DFT results

DFT-PBEsol predicts that orthorhombic RuAl3 (Pmmn) (with the lattice vectors of AgAl3) has a density of states within about 0.2 eV of the Fermi energy of 0.635 states/eV per atom.

DFT-PBEsol predicts that HfZrBi2S2 (Imm2) has a density of states within about 0.2 eV of the Fermi energy of 0.261 states/eV per atom.

DFT (r2SCAN) predicts that tetragonal Ta3Mn (P4/mmm) has a density of states within about 0.2 eV of the Fermi energy of 0.595 states/eV per atom and an average Fermi velocity of 5.935 10⁵ m/s.

DFT (r2SCAN) predicts that cubic Ba2CdIn (Fm-3m) has a density of states within about 0.2 eV of the Fermi energy of 0.809 states/eV per atom and an average Fermi velocity of 4.534 10⁵ m/s.

WC predicts that orthorhombic ZrVNb2N4 (Pmm2) (with the lattice vectors of ZrTaNb2N4) has a density of states within about 0.2 eV of the Fermi energy of 0.480 states/eV per atom.

DFT-PBEsol gives trigonal ordered Ga0.25In0.75As (P-3m1) (strained +1.5% in shear between [1-100] and [0001]) (remark: doubtful) a density of states within about 0.2 eV of the Fermi energy of 0.414 states/eV per atom.

LAK predicts that cubic SrLaAgSn (F-43m) has a density of states within about 0.2 eV of the Fermi energy of 0.498 states/eV per atom and an average Fermi velocity of 3.432 10⁵ m/s.

DFT (r2SCAN) predicts that orthorhombic VRh (Pmma) (with the lattice vectors of CrRh) has a density of states within about 0.2 eV of the Fermi energy of 1.199 states/eV per atom and an average Fermi velocity of 3.144 10⁵ m/s.

HISS gives LaAg2GeSi (I4mm) (+2.4% biaxial strain in the (001) plane) a density of states within about 0.2 eV of the Fermi energy of 0.221 states/eV per atom, an E(ε) − E(0) of 11.62 meV atom⁻¹ and an average in-plane stress (tensile positive) of 3.286 GPa.

DFT (r2SCAN) gives Ti6AuTe2 (P-62m) (remark: doubtful: the average over energy may be far from the value at the Fermi level itself, and can even change the other way) a density of states within about 0.2 eV of the Fermi energy of 0.627 states/eV per atom.

hybrid DFT (HSE06) predicts that Rb2WOCl5 (I4mm) (+1.5% uniaxial strain along [001]) has a density of states within about 0.2 eV of the Fermi energy of 0.423 states/eV per atom.

DFT-PBEsol predicts that tetragonal Nb2Co (I4/mmm) has a density of states within about 0.2 eV of the Fermi energy of 0.997 states/eV per atom, an average Fermi velocity of 2.921 10⁵ m/s, a DOS spin polarization near EF of -9.68 % and a largest atomic spin magnetic moment of 0.450 μ_B.

DFT-PBEsol predicts that hexagonal Lu4SnC2P (P-6m2) has a density of states within about 0.2 eV of the Fermi energy of 0.258 states/eV per atom, a polycrystalline shear modulus in the Voigt-Reuss-Hill approximation of 64.88 GPa, a Young's modulus E in the Hill approximation of 158.8 GPa, an elastic constant C11 of 177.4 GPa, an elastic constant C12 of 61.85 GPa and an elastic constant C13 of 45.08 GPa.

DFT (r2SCAN) gives orthorhombic Hf2Mo (Cmcm) (uniaxial strain ∥ [010]: +2%, transverse dimensions constant) a density of states within about 0.2 eV of the Fermi energy of 1.093 states/eV per atom.

MS-PBEl gives V8Rh (I4/mmm) (+2.4% uniaxial strain along [001]) a density of states within about 0.2 eV of the Fermi energy of 1.087 states/eV per atom.

optPBE-vdW predicts that orthorhombic Hf2NbAlC4 (Pmmm) (with the lattice vectors of Hf2ZrAlC4) has a density of states within about 0.2 eV of the Fermi energy of 0.152 states/eV per atom.